Computed values

* aluminum interstitial in amorphous La2Si2O7, charge q = +1, average of all cells: DFT (r2SCAN) (remark: a learned potential made the glass; a saddle is unconfirmed) strain energy of the glass (at the transition state of migration) 6.51 eV
* clean monoclinic ZrO2(-111) slab, Cl atom (bonded to 2 Zr of the surface) of reacted GeCl4 (split into Cl3Ge (on O and Zr) and Cl (on Zr)), adsorbate coverage of 0.75 per nm²: r2SCAN on r2SCAN+rVV10 geometries (remark: other products may be lower) Bader charge of Cl (ground state) -0.72 e, Bader charge of Cl (with the core hole, counting its charge) 0.00 e, adsorbate's gain of Bader electrons with the core hole (which overstates the charge transfer) 0.23